First-principles data

Q: What does DFT (PBEsol) give for SnSr₂O₂SeS (Cm) (-1% biaxial strain in the (100) plane)?
A: The cell volume per atom is 20 Å3/atom.